{"formula": "trigonal Ba3Ta2TiO9", "sg": "P-3m1", "case": "neutral antisite Ti on the Ta sublattice, 45-site supercell, all Δμ = 0 relative to the elemental phases", "xc": "LDA", "remark": "doubtful: it includes the strain energy of another functional's geometry", "defect formation energy [eV]": -1.09}
{"formula": "monoclinic Cs2TaF2Br4", "sg": "C2/m", "case": "(110) facet, thickness t = 18.3 Å", "xc": "WC", "remark": "doubtful: it includes the strain energy of another functional's geometry", "surface energy [J/m2]": 0.08}
{"formula": "Y3As2Bi", "sg": "P-3m1", "case": "(10-10) surface, 3.6 Å film", "xc": "SevenNet-0 (machine-learned potential)", "surface energy [J/m2]": 1.34}
{"formula": "Pb2FeNbO6", "sg": "Amm2", "case": "neutral Pb vacancy, 30-atom cell, from the pure elements", "xc": "PBEsol", "remark": "not the ground state", "defect formation energy [eV]": 1.89}
{"formula": "orthorhombic Ti2V4Pd3", "sg": "Fmm2", "xc": "MACE-MPA-0 (machine-learned potential)", "energy of formation [eV/atom]": -0.16}
{"formula": "trigonal Fe4Co", "sg": "P-3m1", "case": "(10-10) facet, thickness t = 8.4 Å", "xc": "PBEsol", "remark": "doubtful", "surface energy [J/m2]": 3.27}
{"formula": "monoclinic Zn2PSb2As", "sg": "Cc", "xc": "r2SCAN", "density [g/cm³]": 5.247, "mean distance to the nearest neighbour [Å]": 2.435, "lattice constant a [Å]": 12.39, "lattice constant b [Å]": 7.153, "lattice constant c [Å]": 6.857, "β of the conventional cell [°]": 90.55}
{"formula": "orthorhombic Sn3Ge7", "sg": "Imm2", "xc": "r²SCAN+SOC", "density of states within about 0.4 eV of the Fermi level [states/eV per atom]": 0.066}